[optB88-vdW//rev-vdW-DF2] elementary step HCOOH* → HCOO* + H* on EtCp-covered Ir(111) (1.9 EtCp nm⁻²), cell cross-section 1.61 nm^2 (remark: the same calculation in rev-vdW-DF2 missed its lab check on clean surfaces' barriers): Ea from the adsorbed reactant = 0.23 eV, Ea of the reverse step, with the products adsorbed apart as the reference = 0.73 eV
[rev-vdW-DF2] loss of the CH3CH(CH2)CH3 ligand from Al(CH3CH(CH2)CH3)(CH2CHCH2)* to form Al(CH2CHCH2)* and CH3CH(CH2)CH3* on the Al-terminated (100) surface of NiAl (remark: this method missed its lab check): Ea from the adsorbed reactant = 1.01 eV
[rev-vdW-DF2] CH3CH(CH3)OH(ads) → CH3CH(CH3)O(ads) + H(ads) on Ti5Si3(0001) with mixed Si/Ti termination (remark: this method missed its lab check; the program warned about an electronic state; the saddle is mainly another motion than the bond's breaking): Ea from the adsorbed reactant = 0.09 eV, ETS − E(gas-phase reactant) = -1.12 eV
[r²SCAN+rVV10//rev-vdW-DF2] reaction SiCl* → Cl* + Si* on Ni-terminated δ-Ni2Si(100) (axes b < a < c) precovered with 3.8 SiCl per nm², cell cross-section 1.05 nm^2 (remark: the same calculation in rev-vdW-DF2 missed its lab check on clean surfaces' barriers): Ea from the adsorbed reactant = 0.77 eV, Ea of the reverse step, with the products adsorbed apart as the reference = 0.55 eV
[rev-vdW-DF2] reaction Ti(CH3)Cl3* → TiCl3* + CH3* on Si-terminated C54-TiSi2(111) precovered with 8.8 Si per nm², cell cross-section 1.36 nm^2 (remark: this method missed its lab check on clean surfaces' barriers): Ea from the adsorbed reactant = 0.21 eV, ETS − E(gas-phase reactant) = -0.27 eV, transition-state energy relative to that on the clean surface, both referenced to the gas phase = 0.68 eV
[RPBE//rev-vdW-DF2] reaction Ru(C6H6)(chd)* → Ru(chd)* + C6H6* on Al-terminated RuAl(100) precovered with 6.2 CH3 per nm², 1.61 nm² cell, chd: 1,3-cyclohexadiene (remark: the reactant is unbound in this method, so this means little): Ea from the adsorbed reactant = 2.80 eV
[RPBE//rev-vdW-DF2] reaction Rh(CH2CHCH2)(CO)2* → Rh(CH2CHCH2)(CO)* + CO* on Si-terminated MnP-type RhSi(011) (axes b < a < c) precovered with 7.6 CH3 per nm², cell cross-section 1.58 nm^2 (remark: the layer rearranges into a higher form than its reference, and a lower one may exist; the barrier may be far too high, as the path may not begin at the reactant's lowest pose; the search may have missed a lower arrangement of the layer; the reactant is unbound in this method, so this means little): Ea from the adsorbed reactant = 0.72 eV
[r²SCAN+rVV10//rev-vdW-DF2] reaction Rh(C2H4)2(Cp)* → Rh(C2H4)2* + (Cp)* on Rh(111) precovered with 1.9 (Cp) per nm², cell cross-section 1.57 nm^2 (remark: the same calculation in rev-vdW-DF2 missed its lab check on clean surfaces' barriers; the energy of spin polarization is rev-vdW-DF2's; only an estimate, as no saddle converged; the slab's lower magnetic state isn't used): Ea from the adsorbed reactant = 0.88 eV
[optB88-vdW//rev-vdW-DF2] the reaction HI* → H* + I* on Al/Rh-terminated RhAl(110) precovered with 4.9 I per nm², 1.01 nm² cell (remark: the same calculation in rev-vdW-DF2 missed its lab check on clean surfaces' barriers; an adsorbed state may be short-lived; a lower path, on which other bonds change too, may exist): Ea from the adsorbed reactant = 0.41 eV
[RPBE//rev-vdW-DF2] reaction AlH3(N(CH3)3)* → AlH2(N(CH3)3)* + H* on Al/Ir-terminated IrAl(110) precovered with 2.9 CH2CHCH2 per nm², cell cross-section 1.02 nm^2 (remark: a bond is so stretched that an adsorbate may be little more than its pieces; only an estimate, as no saddle converged): Ea from the adsorbed reactant = 0.42 eV
[r²SCAN+rVV10//rev-vdW-DF2] loss of one Cl atom from adsorbed RuCl2(CO)3 to the Ru(0001) surface, leaving RuCl(CO)3* and Cl*, at a hydrogen precoverage of 9.8 atoms per nm², cell cross-section 1.02 nm^2 (remark: the same calculation in rev-vdW-DF2 missed its lab check on clean surfaces' barriers): Ea from the adsorbed reactant = 0.07 eV, ETS − E(gas-phase reactant) = -4.04 eV, transition-state energy relative to that on the clean surface, both referenced to the gas phase = 1.31 eV
[optB88-vdW//rev-vdW-DF2] reaction Co(tmeda)Cl2* → Co(CH3N(CH2)CH2CH2N(CH3)CH3)Cl2* + H* on Co/Si-terminated CoSi(100) precovered with 14.1 Si per nm², 1.56 nm² cell, tmeda: tetramethylethylenediamine (remark: the same calculation in rev-vdW-DF2 missed its lab check on clean surfaces' barriers; the surface itself rearranges; an adsorbed state may be short-lived): Ea from the adsorbed reactant = 1.60 eV
[RPBE//rev-vdW-DF2] reaction Mo((CH3)3CN)2(N(CH3)2)2* → Mo(CH3C(CH2)(CH3)N)((CH3)3CN)(N(CH3)2)2* + H* on Si-terminated tetragonal MoSi2(112) precovered with 1.8 (CH3)3CN per nm², cell cross-section 1.65 nm^2 (remark: the surface itself rearranges; the reactant is unbound in this method, so this means little): Ea from the adsorbed reactant = 2.13 eV
[optB88-vdW//rev-vdW-DF2] dissociation of adsorbed H2O2 into adsorbed OOH and H on Pt(111) (remark: the same calculation in rev-vdW-DF2 missed its lab check): Ea from the adsorbed reactant = 0.58 eV, ETS − E(gas-phase reactant) = 0.06 eV
[optB88-vdW//rev-vdW-DF2] the reaction CH2NCH* → CH2* + HCN* on Al-terminated Ni2Al3(10-11) (remark: the same calculation in rev-vdW-DF2 missed its lab check): Ea from the adsorbed reactant = 0.96 eV
[optB88-vdW//rev-vdW-DF2] reaction Mo((CH3)3CN)2Cl2* → Mo((CH3)3CN)2Cl* + Cl* on Mo(110) precovered with 14.3 Al per nm², cell cross-section 1.75 nm^2 (remark: the same calculation in rev-vdW-DF2 missed its lab check on clean surfaces' barriers; an adsorbed state may be short-lived; it may split as it lands): Ea from the adsorbed reactant = 0.10 eV
[r²SCAN+rVV10//rev-vdW-DF2] elementary step SiCl3OC(CH3)(CHC(CH3)(O))* → SiCl3* + acac* on Ni/Si-terminated NiSi(010), axis setting b < a < c, acac: acetylacetonate (remark: the same calculation in rev-vdW-DF2 missed its lab check; a lower, chelated state may have been missed; the path may rise further; only an estimate, as no saddle converged): Ea from the adsorbed reactant = 0.48 eV
[rev-vdW-DF2] the reaction COOH* → CO* + OH* on Al-terminated D023-ZrAl3(110) (remark: this method missed its lab check): Ea from the adsorbed reactant = 0.83 eV
[r²SCAN+rVV10//rev-vdW-DF2] reaction Ni(CH2CHCH2)(Cp)* → Ni(Cp)* + CH2CHCH2* on Si-terminated NiSi2(111) precovered with 5.2 H per nm², cell cross-section 1.15 nm^2 (remark: the same calculation in rev-vdW-DF2 missed its lab check on clean surfaces' barriers; the layer rearranges into a higher form than its reference, and a lower one may exist; DFT didn't follow the whole path): Ea from the adsorbed reactant = 0.71 eV, ETS − E(gas-phase reactant) = -1.06 eV, transition-state energy relative to that on the clean surface, both referenced to the gas phase = 0.45 eV
[rev-vdW-DF2] CoCl2* → CoCl* + Cl* on Al/Co-terminated CoAl(110) with 6.6 Cl/nm² preadsorbed, cell cross-section 0.91 nm^2 (remark: this method missed its lab check on clean surfaces' barriers; the saddle has no imaginary mode on a rigid slab): Ea from the adsorbed reactant = 0.58 eV, Ea of the reverse step, with the products adsorbed apart as the reference = 0.35 eV, ETS − E(gas-phase reactant) = -1.45 eV
[RPBE//rev-vdW-DF2] the reaction Ru(Me-amd)2(CO)2* → Ru(CH3NC(CH3)NCH2)(Me-amd)(CO)2* + H* on Ru/Si-terminated CsCl-type RuSi(110), Me-amd: N,N'-dimethylacetamidinate (remark: the barrier may be too low, as DFT didn't follow the whole path; the reactant is unbound in this method, so this means little): Ea from the adsorbed reactant = 1.31 eV
[r²SCAN+rVV10//rev-vdW-DF2] Si3H8* → SiH3SiH2* + SiH3* on Cl-precovered, Si-terminated CoSi2(111) (9.0 Cl/nm²), cell cross-section 1.12 nm^2 (remark: the same calculation in rev-vdW-DF2 missed its lab check on clean surfaces' barriers; the surface itself rearranges; may include a further rebuilding of the surface; only an estimate, as no saddle converged): Ea from the adsorbed reactant = 2.81 eV, ETS − E(gas-phase reactant) = 2.45 eV
[RPBE//rev-vdW-DF2] reaction Sc(acac)3* → Sc(acac)2* + acac* on Al/Sc-terminated Al3Sc(111) precovered with 3.4 C2H5 per nm², 2.03 nm² cell, acac: acetylacetonate (remark: the layer rearranges into a higher form than its reference, and a lower one may exist; DFT didn't follow the whole path; the reactant is unbound in this method, so this means little): Ea from the adsorbed reactant = 0.41 eV
[rev-vdW-DF2] the reaction CuH* → Cu* + H* on Al/Cu-terminated η2-CuAl(001) (axes b < c < a) (remark: this method missed its lab check): Ea from the adsorbed reactant = 1.01 eV
[optB88-vdW//rev-vdW-DF2] the reaction CH3C(CH3)CH3* → CH3C(CH2)CH3* + H* on Hf/N-terminated HfN(100) (remark: the same calculation in rev-vdW-DF2 missed its lab check): Ea from the adsorbed reactant = 1.35 eV
[r²SCAN+rVV10//rev-vdW-DF2] dissociation of adsorbed SiCl4 into adsorbed SiCl3 and Cl on Ni(111) (remark: the same calculation in rev-vdW-DF2 missed its lab check): Ea from the adsorbed reactant = 0.33 eV, ETS − E(gas-phase reactant) = -0.24 eV